First-principles data

ICl$_{3}$F$_{12}$ (Cm) was studied in rev-vdW-DF2, where its mean nearest-neighbour (NN) distance of iodine for a coordination number of 2 equals 1.937 Å and its mean nearest-neighbour (NN) distance of chlorine for a coordination number of 2 equals 1.683 Å. Within PBE, Cd$_{2}$P$_{3}$I (C2/c) is found to have a mean nearest-neighbour (NN) distance of iodine for a coordination number of 2 of 3.044 Å.